| compound | symmetry | case | method | remark | defect formation energy [eV] |
|---|---|---|---|---|---|
| KTlTeSe4 | Cm | neutral tellurium monovacancy, 28-atom cell, μi = μi(pure element) | DFT (r2SCAN) | - | 1.41 |
| RhNi | I41/amd | neutral rhodium monovacancy, Rh-rich limit, 36-atom supercell | DFT (PBEsol) | - | 2.02 |
| ScIn2N3 | Immm | neutral Sc vacancy, 30-atom cell, from the pure elements | hybrid DFT (HSE06) | doubtful: it includes the strain energy of another functional's geometry | 10.31 |
| Pt3Pd3GeSi2 | P3 | neutral interstitial oxygen atom, 27-atom cell, μi = μi(pure element) | DFT (r2SCAN) | - | 0.20 |